DFT results

TiWCAs [P6<sub>3</sub>mc, hexagonal]
functional: PET-MAD-S 1.6 (machine-learned potential)
lowest optical phonon at the zone centre (negative if imaginary): 77.48 cm⁻¹

CsK<sub>2</sub>P [Fm-3m, cubic]
functional: r2SCAN meta-GGA
lowest optical phonon at the zone centre (negative if imaginary): 72.87 cm⁻¹
mean electronic relative permittivity: 5.841
long-wavelength refractive index (mean over directions): 2.417
birefringence (extraordinary less ordinary index): 0.000

inverse perovskite Ti<sub>3</sub>InN, +3% uniaxial strain parallel to [001]
functional: SG4
lowest optical phonon at the zone centre (negative if imaginary): 167.6 cm⁻¹

Zr<sub>2</sub>RuSi<sub>2</sub> [Immm, orthorhombic]
functional: r2SCAN meta-GGA
lowest optical phonon at the zone centre (negative if imaginary): 149.8 cm⁻¹

LuGdO<sub>4</sub> [Cm, monoclinic]
functional: SevenNet-0 (machine-learned potential)
lowest optical phonon at the zone centre (negative if imaginary): 88.07 cm⁻¹

Rb<sub>4</sub>STe [R-3m, rhombohedral]
functional: PET-OMat-S (machine-learned potential)
lowest optical phonon at the zone centre (negative if imaginary): 40.31 cm⁻¹

MgLu2IrO6 [R-3], on the lattice of MgLu2CoO6
functional: GGA-PBEsol
lowest optical phonon at the zone centre (negative if imaginary): -54.82 cm⁻¹

HgPSeS2 [C2/m], on the lattice of ZnPSeS2
functional: rVV10
lowest optical phonon at the zone centre (negative if imaginary): -27.53 cm⁻¹

CaHgCl<sub>2</sub> [R-3m, rhombohedral], +3.38% [0001]/[11-20] shear strain
functional: GGA-PBEsol
lowest optical phonon at the zone centre (negative if imaginary): 11.24 cm⁻¹
mean electronic relative permittivity: 3.321
long-wavelength refractive index (mean over directions): 1.823

GdCuO<sub>2</sub> [P6<sub>3</sub>/mmc, hexagonal], -2% equibiaxial strain in (0001)
functional: r2SCAN meta-GGA
lowest optical phonon at the zone centre (negative if imaginary): 29.27 cm⁻¹

FeSbS [P2<sub>1</sub>/c, monoclinic]
functional: r2SCAN meta-GGA
lowest optical phonon at the zone centre (negative if imaginary): 109.6 cm⁻¹
mean lattice thermal conductivity at 300 K: 16.49 W/(m K)
mean lattice thermal conductivity at 300 K with a single isotope of each element: 16.73 W/(m K)

TiSi<sub>3</sub>C<sub>4</sub> [P-4m2, tetragonal], at 4 gigapascals
functional: GGA-PBEsol
lowest optical phonon at the zone centre (negative if imaginary): 173.0 cm⁻¹
mean lattice thermal conductivity at 300 K: 118.6 W/(m K)
lattice thermal conductivity across the c axis at 300 K: 151.4 W/(m K)
lattice thermal conductivity along the c axis at 300 K: 53.09 W/(m K)
mean lattice thermal conductivity at 300 K with a single isotope of each element: 132.6 W/(m K)